At the r2SCAN+rVV10 level, NiMoB2(010) surface (P2_1/m, monoclinic) (6.0 Å film) shows a specific surface energy of 3.53 J/m2. At the LDA level, Co3Fe2Mn (Cmmm, orthorhombic) shows a net magnetic moment μ of 1.89 μ_B/atom. At the HSE06 level, Te-site Se in Pd7MgAs2Te2 (I4/mmm, tetragonal) (1 in 4) (remark: doubtful: it includes the strain energy of another functional's geometry) shows a substitution energy E_sub of 0.39 eV. According to SevenNet-l3i5 (machine-learned potential), RhIr3Cr12 (Fm-3, cubic) has a B0 of 266 GPa. At the HSE06 level, the (010) surface of RbBr2Cl (Cm) (10.2 Å film) shows a calculated band-gap energy of 3.12 eV. According to HSE06, a neutral vacant Ba site in RuLaBa2O6 (R-3, rhombohedral) (30-atom cell) (remark: not the ground state) has a calculated occupied-unoccupied gap of 0.231 eV, a cell spin magnetic moment of 7 Bohr magnetons and a maximum spin magnetic moment on a single atom of 1.876 Bohr magnetons. According to HSE06, Si-site Ga in tetragonal FeSi2 (1 in 16) has a substitution energy E_sub of -0.17 eV. According to PBEsol, Li2KCs3Sb2 (Pm, monoclinic) has an energy of mixing ΔE_mix (reference states: K2LiSb and Cs2LiSb, both in space group Cmcm) of 8.190 meV per atom. According to HSE06, AlIn2Sb3(010) surface (Imm2, orthorhombic) (13.5 Å film) has a calculated direct band gap of 1.414 eV. At the PBEsol level, Al4GaFe7(10-10) surface (P-3m1, trigonal) (7.0 Å film) (remark: doubtful: the cells may differ in a second way, such as a distortion that only some of them made, so their differences needn't come from the stated change) shows a ⟨dNN⟩ of 2.429 Å, a slab thickness between the outermost nuclei of 5.578 Å and a shortest interatomic distance of 2.357 Å. At the PBEsol level, a neutral vacant Al site (site 1 of 3) in Al6PAs5 (P-4m2, tetragonal) (48-atom cell) (remark: doubtful: the cells may differ in a second way, such as a distortion that only some of them made, so their differences needn't come from the stated change) shows an average outward relaxation of the first-neighbor shell around the defect of -0.100 Å and a maximum atomic displacement in the host lattice of 0.183 Å. At the PBEsol level, ReRbKBr6 (F-43m, cubic) (remark: not the ground state) shows a calculated band-gap energy of 0.68 eV. According to r2SCAN, Ni3Co2V4 (Fmm2, orthorhombic) has a ΔHf of -0.07 eV per atom. At the PBEsol level, a neutral N interstitial in AlB2N3 (Pm) (48-atom cell) shows a cell spin magnetic moment of 1 Bohr magnetons and a maximum spin magnetic moment on a single atom of 0.362 Bohr magnetons. According to HSE06, Mg-site In in AgMgCa4 (P4/mmm, tetragonal) (25% In) has a density of electronic states g(E) within roughly 0.4 eV on either side of the Fermi level of 0.666 states/eV per atom. At the WC level, Zn-site In in ZnRh4Ge2 (P4/mmm, tetragonal) (1 in 4) (remark: doubtful: it includes the strain energy of another functional's geometry) shows a substitution energy E_sub of 1.03 eV. According to LDA, vanadium-site Ni in wakefieldite (VYO4) (1 in 8) has a cell spin magnetic moment of 5 Bohr magnetons and a maximum spin magnetic moment on a single atom of 1.940 Bohr magnetons. At the PBE0 level, O-site P (next to 2 Ca and 4 Sr) in ordered Sr0.75Ca0.25O (Cmmm, orthorhombic) (1 in 16) (remark: doubtful: the run may have ended in a false, metastable or unconverged electronic or spin state) shows a calculated largest gap near EF of 2.729 eV and a calculated occupied-unoccupied gap of 0.000 eV. At the optB88-vdW level, the (001) surface of Nb2Mo3Si10 (Fmmm) (11.4 Å film) shows a density of electronic states g(E) within roughly 0.2 eV on either side of the Fermi level of 0.398 states/eV per atom. At the PBEsol level, the (100) surface of Ge (P43212) (8.9 Å film, hydrogen-capped) shows an electron affinity (EA) of 3.96 eV. At the HSE06 level, Zn2CdS2Se(11-20) surface (R3m, rhombohedral) (9.8 Å film) shows an electron affinity (EA) of 3.59 eV. According to HSE12s, SnIn7Rh2Ca2 (Pmm2, orthorhombic) (middle pair) (remark: doubtful: it includes the strain energy of another functional's geometry) has a pair interaction energy (negative = attractive) of 0.168 eV. At the r2SCAN level, Rh2FeGe(100) surface (I4/mmm, tetragonal) (7.9 Å film) shows a calculated band-gap energy of 0.00 eV. At the PBEsol level, GaYF6 (Fm-3m, cubic) shows a CBM effective mass of 0.61 m_e. At the PET-OMat-S (machine-learned potential) level, a neutral vacant Si site in Sc4SiAsS2 (P2/m, monoclinic) (32-atom cell, from the pure elements) shows a formation enthalpy of 1.57 eV. At the HSE06 level, TaAs2(010) surface (C2/m, monoclinic) (6.7 Å film) (remark: doubtful) shows an E_vac − EF of 4.79 eV. According to CHGNet 0.3.0 (machine-learned potential), double perovskite WNiCa2O6(010) surface (8.3 Å film) has a specific surface energy of 1.01 J/m2. At the MS-PBEl level, In2AuYb(001) surface (Cmcm, orthorhombic) (7.5 Å film) (remark: doubtful: it includes the strain energy of another functional's geometry) shows a specific surface energy of 0.96 J/m2. According to MACE-MPA-0 (machine-learned potential), Al4CuPdSc2 (Amm2, orthorhombic) has a ΔHf of -0.62 eV per atom. At the vdW-DF level, the (11-20) surface of CdInPSe (R3m) (4.2 Å film) shows an electron affinity (EA) of 3.57 eV. According to r2SCAN+D3(BJ), Cl-site O (site 3 of 3) in AtCl3 (Cmc2_1, orthorhombic) (1 in 24) has a unit-cell parameter a of 6.701 Å, a unit cell dimension b of 10.16 Å, a cell parameter along the c axis of 7.365 Å, an average distance from the impurity site to its closest neighbour of 1.904 Å and an atomic volume change ΔΩ/Ω0 of -0.068 %. According to LDA, the (100) surface of CaPbO3 (Pnma) (5.9 Å film) has an electron affinity (EA) of 4.80 eV.